ωB97M-V//ωB97X-D3(BJ) predicts that gaseous Al(MeCp)Me (name: methyl(methylcyclopentadienyl)aluminium) has an Al 3s character of the excess-electron orbital in the rearranged anion of 44 %, an Al 3p character of the excess-electron orbital in the rearranged anion of 29 %, a C 2p character of the excess-electron orbital in the rearranged anion of 16 %, a proportion of the rearranged anion's extra-electron orbital not accounted for by shells occupied in the isolated atoms of 5 % and a r_rms of the excess-electron orbital (rearranged anion) of 2.1 angstrom.